Simulation summary

AlB2-type UB2 was studied in GGA-PBEsol, where its m_spin(U) equals 0.00 Bohr magnetons.

Within PBE+D3, cubic Laves phase HfMo2 is found to have a magnetic moment of 0.00 Bohr magnetons per atom.